Computed values

With DFT-PBEsol, we obtain for Ta2Mo4BC3 (Amm2) (remark: doubtful: the cell and its end members may not have kept one structure) an energy of mixing from TaMo2B2 and TaMo2C2 in the P4/mbm structure of 25.37 meV/atom. Calculations on TaMo2BC (Pmc21) with rSCAN (remark: doubtful: it includes the strain energy of another functional's geometry) yield an energy of mixing from TaMo2B2 and TaMo2C2 in the P4/mbm structure of 55.13 meV/atom. Calculations on B3CMo4Ta2 (Amm2, No. 38) with rSCAN (remark: doubtful: it includes the strain energy of another functional's geometry) yield an energy of mixing from TaMo2B2 and TaMo2C2 in the P4/mbm structure of 42.35 meV/atom.